Simulation summary

At the r²SCAN level, the K-Au-Zn compound KAu2Zn3 [P6/mmm] shows a DOS at the Fermi level of 0.23 per eV per atom.

According to r²SCAN, NaAlSiS4 [I222] has an enthalpy of formation of -1.16 eV/atom.

At the r²SCAN+rVV10 level, mercury tin fluoride (Hg3SnF6) [R-3] shows a total magnetic moment per atom of 0.00 μ_B/atom.

According to r²SCAN, SrTl4 [I4/m] has a width of the photon-energy range with indefinite permittivity of 0.00 eV, a chroma C* of 4, a L* value of 87, an a* of 1, a b* of -4 and a lowest principal plasma energy of 5.16 eV.

According to r²SCAN+rVV10, BeCO3·H2O [P1] has an average volume per atom of 8.5 A^3/atom.

At the r²SCAN+rVV10 level, V3O6(PO4) [P-4] shows a total magnetic moment per atom of 0.00 μ_B/atom.

According to r²SCAN, the Au-Hg-Tl-Bi compound Au2HgTl2Bi [Fmm2] has a calculated density of 13.42 g/cm^3, a decomposition energy (negative if stable) of 49 meV/atom, an E_coh per atom of 2.29 eV/atom and a DOS at the Fermi level of 0.42 per eV per atom.

According to HSE06, dolomite-type SrSn(BO3)2 [R-3] has a calculated energy band gap of 5.85 eV.